DFT results

compound, space group, system, functional, remark, result
tetragonal ordered Hf0.25Zr0.75O2, I-42m, "neutral oxygen vacancy (V_O) (next to 2 Zr), supercell size: 24 atoms", PBE, -, greatest distance moved by any host atom 0.113 Å
orthorhombic Hf2LaNaO6, Imm2, -, PBEsol, doubtful, orientationally averaged effective hole mass (harmonic average) 1.880 m_0